Simulation summary

Compound, Symmetry, System, Method, Remark, Result
reaction Ru(EtCp)2* → Ru(cyclo[C(CHCH3)CHCHCHCH])(EtCp)* + H* on Al-terminated RuAl(100), -, -, harmonic transition-state theory on RPBE//rev-vdW-DF2, a bond is so stretched that an adsorbate may be little more than its pieces, "log10(k_rev/s⁻¹) at 300 °C, per site at unit coverages -1.7"
CCHCHCHCCCH₂CO(ads) → CH₂CCCHCHCHC(ads) + CO(ads) on Rh(211), -, -, harmonic transition-state theory on optB88-vdW//rev-vdW-DF2, the same calculation in rev-vdW-DF2 missed its lab check on barriers, "base-10 logarithm of the forward reaction rate constant in s⁻¹ at 200 °C 10.4; base-10 logarithm of the forward reaction rate constant in s⁻¹ at 300 °C 11.0; base-10 logarithm of the forward reaction rate constant in s⁻¹ at 400 °C 11.4; log10(k_rev/s⁻¹) at 300 °C, per site at unit coverages 1.4"
interstitial H in amorphous In-Ga-Zn-O with an In:Ga:Zn atomic ratio of 4:1:1, -, "sample of 28 electron-trapping sites, Fermi energy at the conduction band edge", HISS, a learned potential made the glass, "sites stable in the +1 charge state, as a share of all sites 100 %"
clean TiN(100) surface, -, "surface Ti atom (bonded to 5 N, and to F of the adsorbate; 0.1 Å below the adsorbate-free surface's top heavy atom; one of 2 alike) beside reacted octafluorocyclobutane (split into C4F6 (on Ti) and 2 × F (on Ti)), surface coverage 0.86 nm⁻²", r2SCAN ΔSCF on r2SCAN+rVV10 geometries, "its lab check passed, but had no case like this; its calibration, in a metal, may not carry over; other products may be lower", Ti 2p3/2 core-level binding energy relative to EF (calibrated against one experimental peak) 454.86 eV
4H-SiC, P63mc, "Se migration by the vacancy mechanism, path: the lowest for long-range travel within one plane, on Si's site, paired with a vacancy of Si, charge -2", HSE06, a rival form or path lies close; not checked against measurements, "pressure derivative of the migration barrier, dE_m/dP 2.9 Å³; ∂Em/∂ε_biax in the (001) plane, tensile strain positive -93 meV/%; lowest (signed) strain coefficient of the migration energy among orientations, under uniaxial tension along [100] -87 meV/%; highest change in migration barrier per unit tensile strain over all orientations, uniaxial stress along [100] 64 meV/%"
3C-SiC (F-43m) with In on 6.25% of the Si sites (3.0×10²¹ cm⁻³), -, "periodic array of neutral dopants, at the undoped r2SCAN lattice, no spin-orbit coupling", LAK on r2SCAN geometries, not checked against measurements; its carriers are neither clearly free nor bound; the valence band edge is ill-defined, "theoretical average energy of the dopant-induced band in the gap above Ev 0.06 eV; theoretical lowest energy of the dopant-induced band in the gap, referenced to the top of the valence band -0.19 eV; theoretical top of the impurity band in the band gap, measured from the valence band maximum 0.29 eV; occupancy of the in-gap impurity band 60 %; In contribution to the impurity band in the band gap 13 %; weight of the in-gap impurity band on the neighbors of In 35 %"
a shorted capacitor of wurtzite Al0.75Sc0.25N (0001) between N-ended TaN(111) electrodes, -, "8 cation planes thick, ordered alloy with zigzag chains of the rarer cation, rock-salt TaN strained to fit the film, abrupt single-domain model", r2SCAN+rVV10, this method missed its lab check; an electrode reconstructed; includes any change in the interface's bonding, "change in electron Schottky barrier height on polarization reversal (P away from minus toward the electrode) -0.47 eV; switching-induced shift of the electron injection barrier, extrapolated to a thick film (P away from minus toward the electrode) -0.45 eV; eff. screening length -0.017 Å"
"bare Si(100), with buckled dimers (p(2×2)) versus amorphous Si2N2O with 1.7 NH2, 3.4 OH and 3.4 NH per nm²", -, "initial uptake of AsH3 with no inhibitor, precursor partial pressure 10 Pa", transition-state theory on optB88-vdW//r2SCAN+rVV10 (no better than guessing on published processes), "r2SCAN+rVV10 missed its lab check on sticking probabilities; first steps on ideal surfaces, not a film's selectivity; one patch of a glass that a learned potential made; the limits are for a further step that takes 1 s or no time; the slab has a lower form; this approach missed its lab check on selectivity", "lower bound on log10 of the ratio of the uptake rate on bare Si to that on Si₂N₂O at 500 °C 10.7; lower bound on log10 of the ratio of the uptake rate on bare Si to that on Si₂N₂O at 600 °C 8.0; log10 uptake rate ratio (bare Si/Si₂N₂O, 500 °C, upper bound) 15.1; log10 uptake rate ratio (bare Si/Si₂N₂O, 600 °C, upper bound) 13.6"
gaseous IrH2Cl2⁺, -, "triplet, cation of: dichlorodihydridoiridium", ωB97X-D3(BJ), -, q_Hirshfeld(Ir) 0.52 e; q_Hirshfeld per H atom 0.10 e; q_Hirshfeld per Cl atom 0.14 e; integrated spin density on the Ir atom (Hirshfeld partitioning) 1.09; Hirshfeld spin on each H -0.01; Hirshfeld spin on each Cl 0.46
NbAl₃, "I4/mmm, No. 139", V_Nb–F complex, r2SCAN+rVV10 on rescaled r2SCAN geometries, not checked against measurements, log10 of the vacancy concentration per host atom required to trap 50% of the F at 100 °C -33.6; log10 of the vacancy concentration per host atom required to trap 50% of the F at 400 °C -19.1; log10 of the vacancy concentration per host atom required to trap 50% of the F at 800 °C -12.4
step from cyclo[C(CHCH₃)CHCHCHCH]* and O* (initial state) to cyclo[C(CHCH₂)CHCHCHCH]* and OH* (final state) on the Ir(111) facet, -, -, rev-vdW-DF2, "a lower path, on which other bonds change too, may exist", "d(C–H) at the transition state for the bond being cleaved 1.51 Å; r(H···O) of the newly forming bond in the transition structure 1.09 Å; imaginary frequency of the transition state (magnitude, rigid slab) 559 cm-1; net atomic Bader charges summed over the adsorbate in the transition state -0.63 e; ΔZPE‡ (forward) -0.15 eV"
gas-phase dissociative electron attachment e⁻ + YHEt2 → YEt2 + H⁻, -, -, r2SCAN-D4//ωB97X-D3(BJ), not checked against measurements, "Eth (thermochemical, 0 K) 2.35 eV"
aqueous cleavage of the Si-O bond of Si(OH)2-O in the ring Si(OH)2O(Si(OH)2O)2 (a cluster model of strained SiO2) by H3PO4, -, "extra explicit waters: 3, etchant: 1 M, mechanism: associative", ωB97M-V/SMD//B3LYP-D4, this method missed its lab check, "ΔG‡ component at 25 °C from the electronic energy in vacuum -118.9 kJ mol⁻¹; ΔΔG‡_solv (continuum model, 25 °C) 116.6 kJ mol⁻¹; zero-point vibrational energy (ZPVE) contribution to the Gibbs energy of activation at 25 °C 7.5 kJ mol⁻¹; thermal contribution to the activation enthalpy (excluding zero-point energy) at 25 °C -10.0 kJ mol⁻¹; -TΔS term in the Gibbs free energy barrier at 25 °C 80.2 kJ mol⁻¹"
gaseous SeO(OH), -, name: hydroxooxoselenium, ωB97X-D3(BJ), -, q_Hirshfeld(Se) 0.42 e; Hirshfeld charge of the monatomic O ligand on the Se center -0.34 e; q_Hirshfeld(OH) -0.09 e; integrated spin density on the Se atom (Hirshfeld partitioning) 0.57; Hirshfeld Nα − Nβ for the terminal O on the central Se 0.35; spin population (Hirshfeld) of the hydroxido ligand 0.08
TaN, "P-6m2, No. 187", -, PBEsol + non-self-consistent spin-orbit coupling on rescaled r2SCAN geometries, not checked against measurements, bulk Sharvin conductance per unit area in the [10-10] direction at 300 K 0.0190 ×10¹⁵ S/m²
H_i point defect near the interface of a-HfO₂ on a-InGaZn₄O₇, -, "on the a-InGaZn₄O₇ side, 0.5 Å from interface 2, bonds: 1 O at charge +1, 2 Zn at charge -1, Fermi level at the valence band maximum of a-InGaZn₄O₇, chemical potential from H₂ molecules", HSE06, one site in one model; not checked against measurements, E_form(q = +1) -3.47 eV